Simulation summary

[r2SCAN+rVV10] β-Si3N4(0001) with 6.0 NH2 and 6.0 NH per nm², band of the symmetric N-H stretch of weakly hydrogen-bonded NH2 bonded to Si (one mode per cell) at the reacting site after the step N-H* + SiMe2(NMe2)2 → N-SiMe(NMe2)2* + CH4, 1.5 nm² cell (remark: such values missed their lab check in r2SCAN+rVV10; the product may have lower forms; rough for a hydrogen-bonded group): Morse estimate of the anharmonic vibrational wave number = 3305 1/cm